Simulation summary

According to GGA-PBE, a (110)-oriented surface of L21 MnAu2Al (4.5 Å thick film) has a surface energy of 0.93 J/m².
According to CHGNet 0.3.0 (machine-learned potential), a (10-10)-oriented surface of layered hexagonal aluminum nitride (#194) (11.5 Å thick film) has a surface energy of 1.37 J/m².
At the GGA-PBEsol level, a (10-10)-oriented surface of NiAs-type vanadium phosphide (8.0 Å thick film) shows a surface energy of 1.90 J/m².
At the LDA level, the (0001) surface of InCu3O2 (R-3m) (13.0 Å film) (remark: doubtful: it includes the strain energy of another functional's geometry) shows a surface energy of 0.18 J/m².
At the r²SCAN level, a (100)-oriented surface of AlTaO4 (aluminum tantalate) (#12) (11.6 Å thick film) shows a surface energy of 1.66 J/m².
According to MACE-MPA-0 (machine-learned potential), a (11-20)-oriented surface of ordered Mg0.5Zn0.5Se (#160) (4.1 Å thick film) has a surface energy of 0.30 J/m².
According to LDA, a (110)-oriented surface of B2 HfRu (9.1 Å thick film) (remark: doubtful: it includes the strain energy of another functional's geometry) has a surface energy of 2.63 J/m².
According to EAM (force field), a (001)-oriented surface of NiFe (#66) (3.7 Å thick film) has a surface energy of 1.85 J/m².
At the GGA-PBE level, a (110)-oriented surface of rock-salt titanium nitride (8.9 Å thick film) (remark: doubtful: it includes the strain energy of another functional's geometry) shows a surface energy of 2.65 J/m².
According to GGA-PBEsol, a (100)-oriented surface of ordered Ga0.8Al0.2P0.4As0.6 (#119) (5.9 Å thick film) has a surface energy of 0.83 J/m².
At the PBE+D3 level, a (11-20)-oriented surface of ZnAl (#166) (7.2 Å thick film) (remark: doubtful: it includes the strain energy of another functional's geometry) shows a surface energy of 1.16 J/m².
According to r²SCAN, a (111)-oriented surface of YB6 (yttrium hexaboride) (#221) (4.7 Å thick film) has a surface energy of 1.58 J/m².
According to MACE-MPA-0 (machine-learned potential), a (11-20)-oriented surface of CuPt-ordered GaAs0.5Sb0.5 (8.5 Å thick film) has a surface energy of 0.44 J/m².
According to MS2, a (010)-oriented surface of Pb5SnSe6 (#12) (19.3 Å thick film) (remark: doubtful: it includes the strain energy of another functional's geometry) has a surface energy of 0.40 J/m².
At the SevenNet-l3i5 (machine-learned potential) level, a (11-20)-oriented surface of trigonal lithium niobate (10.1 Å thick film) shows a surface energy of 0.91 J/m².
At the SevenNet-l3i5 (machine-learned potential) level, the (10-10) surface of wurtzite MgO (P63mc) (17.2 Å film) shows a surface energy of 1.25 J/m². Experiment gives MgO (phase not stated) a surface energy of 1.2 J/m² (single crystal, 77 K, approximate mean effective surface energy to initiate cleavage, pre-cracked and tested at -196 C, double-cantilever beam cleavage).
At the GGA-PBEsol level, a (111)-oriented surface of L12 Fe3Pt (#221) (8.5 Å thick film) shows a surface energy of 2.25 J/m².
At the GGA-PBE level, a (001)-oriented surface of WMo2Si6 (#21) (13.2 Å thick film) (remark: doubtful: it includes the strain energy of another functional's geometry) shows a surface energy of 1.94 J/m².
At the LDA level, a (110)-oriented surface of zinc-blende gallium antimonide (4.4 Å thick film) (remark: doubtful: it includes the strain energy of another functional's geometry) shows a surface energy of 0.54 J/m².
According to GGA-PBE, a (11-20)-oriented surface of C3Si (#160) (4.3 Å thick film) has a surface energy of 1.62 J/m².
According to PET-OMat-S (machine-learned potential), a (100)-oriented surface of In2GaN3 (#36) (5.2 Å thick film) has a surface energy of 1.43 J/m².
According to GGA-PBE, the (001) surface of GaNbSi2 (P21) (5.0 Å film) (remark: doubtful: it includes the strain energy of another functional's geometry) has a surface energy of 0.83 J/m².
At the GGA-PBEsol level, a (11-20)-oriented surface of ordered HgSe0.5Te0.5 (#156) (6.7 Å thick film) shows a surface energy of 0.14 J/m².
At the revPBE+D3(BJ) level, a (110)-oriented surface of B3 aluminum phosphide (7.8 Å thick film) (remark: doubtful: it includes the strain energy of another functional's geometry) shows a surface energy of 1.25 J/m².
According to r²SCAN, a (11-20)-oriented surface of HfTiTaN3 (#156) (9.2 Å thick film) (remark: doubtful: it includes the strain energy of another functional's geometry) has a surface energy of 2.57 J/m².
At the PET-OMat-S (machine-learned potential) level, a (010)-oriented surface of baddeleyite-type hafnium oxide (5.2 Å thick film) shows a surface energy of 2.41 J/m².
At the LDA level, a (101)-oriented surface of CoNiSi4 (#123) (12.3 Å thick film) (remark: doubtful: it includes the strain energy of another functional's geometry) shows a surface energy of 1.65 J/m².
According to PBEsol+D3, a (0001)-oriented surface of akimotoite (magnesium metasilicate) (9.1 Å thick film) (remark: doubtful: it includes the strain energy of another functional's geometry) has a surface energy of 1.70 J/m².
At the WC level, a (100)-oriented surface of rutile-type tungsten dioxide (12.5 Å thick film) (remark: doubtful: it includes the strain energy of another functional's geometry) shows a surface energy of 1.67 J/m².
According to PBE+D3(BJ), the (100) surface of Ga2AlAs2Sb (I-4m2) (8.4 Å film) (remark: doubtful: it includes the strain energy of another functional's geometry) has a surface energy of 0.76 J/m².
At the PET-OMat-S (machine-learned potential) level, the (11-20) surface of CuInO2 (P3m1) (3.4 Å film) shows a surface energy of 0.45 J/m².
According to GGA-PBE, a (110)-oriented surface of SnPbS2 (#123) (8.7 Å thick film) (remark: doubtful: it includes the strain energy of another functional's geometry) has a surface energy of 0.23 J/m².